Computed values

[rev-vdW-DF2] reaction Co(tmeda)Cl2* → CoCl2* + tmeda* on Co/Si-terminated CoSi(100) precovered with 5.1 CH3 per nm², 1.56 nm² cell, tmeda: tetramethylethylenediamine (remark: this method missed its lab check on clean surfaces' barriers; no saddle was found on the path): top of the proposed energy profile, referenced to the adsorbed reactant = 0.34 eV, peak energy of the proposed reaction pathway with respect to the gaseous reactant = -1.60 eV
[rev-vdW-DF2] reaction AlH3(N(CH3)3)* → AlH2(N(CH3)3)* + H* on Al-terminated γ-TiAl(110) precovered with 6.6 I per nm², A = 1.37 nm² (remark: this method missed its lab check on clean surfaces' barriers; the layer rearranges into a higher form than its reference, and a lower one may exist; it may split as it lands; the surface itself rearranges; may include a further rebuilding of the surface; no saddle was found on the path): top of the proposed energy profile, referenced to the adsorbed reactant = 0.04 eV
[rev-vdW-DF2] SiH3CH3* dissociation to SiH2CH3* + H* on the (111) face of Si-terminated CoSi2 carrying 6.3 CH2CHCH2 per nm², A = 1.12 nm² (remark: this method missed its lab check on clean surfaces' barriers; the surface itself rearranges; the search may have missed a lower arrangement of the layer; no saddle was found on the path): top of the proposed energy profile, referenced to the adsorbed reactant = 2.16 eV, peak energy of the proposed reaction pathway with respect to the gaseous reactant = 1.82 eV
[RPBE//rev-vdW-DF2] reaction Ru(acac)2(CO)2* → Ru(acac)2(CO)* + CO* on Ru(10-15), acac: acetylacetonate (remark: no saddle, as the path falls straight to the products; the top lies below the separated reactants or products): top of the proposed energy profile, referenced to the adsorbed reactant = -0.10 eV, peak energy of the proposed reaction pathway with respect to the gaseous reactant = -0.45 eV
[rev-vdW-DF2] Si2Cl6* → 2 SiCl3* on F-precovered, Si-terminated NbSi2(10-12) (13.7 F nm⁻²), A = 1.53 nm² (remark: this method missed its lab check on clean surfaces' barriers; the surface itself rearranges; the barrier may be too high, as the path starts above the reactants' lowest state; the layer rearranges into a higher form than its reference, and a lower one may exist; may include a further rebuilding of the surface; no saddle, and the path may rise further): top of the proposed energy profile, referenced to the adsorbed reactant = 3.33 eV
[RPBE//rev-vdW-DF2] the reaction Rh(CH2CHCHCH2)(Cp)* → Rh(CH2CHCHCH2)* + (Cp)* on Rh(111) precovered with 1.9 (Cp) per nm², 1.57 nm² cell (remark: an adsorbate's ring lies on the surface, and has nearly left its metal; an adsorbed state may be short-lived; no saddle, as the path falls straight to the products; the reactant is unbound in this method, so this means little; the top lies below the separated reactants or products): top of the proposed energy profile, referenced to the adsorbed reactant = -0.08 eV
[RPBE//rev-vdW-DF2] elementary step SiH3CH3* → SiH2CH3* + H* on the Si termination of tetragonal WSi2(112) at 18.5 nm⁻² W precoverage, A = 1.24 nm² (remark: an adsorbed state may be short-lived; it may split as it lands; the barrier may be far too high, as the path may not begin at the reactant's lowest pose; the layer is metastable; the barrier may be far too high, as the top wasn't joined to the reactant; no saddle, as the path falls straight to the products): top of the proposed energy profile, referenced to the adsorbed reactant = 0.58 eV
[rev-vdW-DF2] surface step Al(CH3)3(ads) → Al(CH3)2(ads) + CH3(ads) on Al/Co-terminated CoAl(110) with a preadsorbed PF3 coverage of 3.3 nm⁻², A = 0.91 nm² (remark: this method missed its lab check on clean surfaces' barriers; it may split as it lands; no saddle, as the path falls straight to the products; DFT didn't follow the whole path): top of the proposed energy profile, referenced to the adsorbed reactant = 0.19 eV
[rev-vdW-DF2] reaction Ni(CH2CHCH2)(Cp)* → Ni(Cp)* + CH2CHCH2* on Ni-terminated δ-Ni2Si(100) (axes b < a < c) precovered with 22.9 Ni per nm², A = 1.05 nm² (remark: this method missed its lab check on clean surfaces' barriers; an adsorbate's ring lies on the surface, and has nearly left its metal; an adsorbed state may be short-lived; the barrier may be too high, as the path starts above the reactants' lowest state; the program warned about an electronic state; no saddle was found on the path): top of the proposed energy profile, referenced to the adsorbed reactant = 0.29 eV
[rev-vdW-DF2] reaction AlH(Me-amd)* → Al(Me-amd)* + H* on Ni(111), Me-amd: N,N'-dimethylacetamidinate (remark: this method missed its lab check; no saddle, as the path falls straight to the products): top of the proposed energy profile, referenced to the adsorbed reactant = 0.19 eV
[RPBE//rev-vdW-DF2] reaction HfCp(NH)Cl* → Hf(HCl)CpN* on Hf/N-terminated HfN(100) (remark: probably too high; no saddle, and the path may rise further; a reactant or product has no intact minimum): top of the proposed energy profile, referenced to the adsorbed reactant = 3.73 eV
[r²SCAN+rVV10//rev-vdW-DF2] bond scission in adsorbed SiFI3 yielding SiFI2* + I* on the Si/Ti-terminated (131) plane of the C54 polymorph of TiSi2 (Miller indices for a < b < c) (remark: the same calculation in rev-vdW-DF2 missed its lab check; an adsorbate has partly split; close to its periodic image, so may depend on the cell's size; it probably has a faster way to split; no saddle, as the path falls straight to the products; the top lies below the separated reactants or products): top of the proposed energy profile, referenced to the adsorbed reactant = -0.01 eV
[rev-vdW-DF2] the reaction SiH4* → SiH3* + H* on Mo(110) precovered with 2.3 acac per nm², 1.75 nm² cell, acac: acetylacetonate (remark: this method missed its lab check on clean surfaces' barriers; an adsorbed state may be short-lived; it may split as it lands; the layer has a lower arrangement that the search missed; no saddle, as the path falls straight to the products): top of the proposed energy profile, referenced to the adsorbed reactant = 0.05 eV
[r²SCAN+rVV10//rev-vdW-DF2] the reaction Al(CH3CH(CH2)CH3)(Cp)* → Al(Cp)* + CH3CH(CH2)CH3* on Al-terminated Al3Ti(110) (remark: the same calculation in rev-vdW-DF2 missed its lab check; no saddle, as the path falls straight to the products): top of the proposed energy profile, referenced to the adsorbed reactant = 0.18 eV
[optB88-vdW//rev-vdW-DF2] SiH2Br_ad → SiH2_ad + Br_ad on the (010) facet of ScSi terminated by both Sc and Si (axis lengths c < a < b) (remark: the same calculation in rev-vdW-DF2 missed its lab check; a bond is so stretched that an adsorbate may be little more than its pieces; no saddle was found on the path): top of the proposed energy profile, referenced to the adsorbed reactant = 0.00 eV
[r²SCAN+rVV10//rev-vdW-DF2] F loss from MoF6* to give MoF5* and F* on the Si-terminated (110) facet of Mo3Si already carrying 17.7 Mo adatoms per nm², A = 1.35 nm² (remark: the same calculation in rev-vdW-DF2 missed its lab check on clean surfaces' barriers; it may split as it lands; no saddle, as the path falls straight to the products): top of the proposed energy profile, referenced to the adsorbed reactant = 0.01 eV